Crystal  Symmetry  Method  Result
Cu$_{2}$Te$_{2}$Se  #2  r2SCAN  avg. Bader vol. (Cu) 15.4 Å3; avg. Bader vol. (Te) 32.4 Å3; avg. Bader vol. (Se) 26.3 Å3
CeAuAl$_{3}$  #107  r2SCAN  avg. Bader vol. (Ce) 22.1 Å3; avg. Bader vol. (Au) 35.4 Å3; avg. Bader vol. (Al) 14.8 Å3
BaPd$_{4}$Ge  #12  r2SCAN  avg. Bader vol. (Ba) 24.4 Å3; avg. Bader vol. (Pd) 19.9 Å3; avg. Bader vol. (Ge) 15.6 Å3
Au3P11  Cm  r2SCAN  avg. Bader vol. (Au) 24.8 Å3; avg. Bader vol. (P) 18.4 Å3